Calculated properties

Q: What does rev-vdW-DF2 give for Ta(N(CH3)2)(NH2) adsorbed on N-terminated ε-TaN(10-11)?
A: The shortest bond from adsorbate Ta to surface N is 2.31 Å, the shortest bond from adsorbate Ta to surface Ta is 2.74 Å, the shortest bond from adsorbate N to surface Ta is 2.19 Å, the longest Ta-N bond length within the adsorbate is 2.19 Å, the longest C-N bond length within the adsorbate is 1.48 Å and the Ta-C bond length within the adsorbate is 2.59 Å.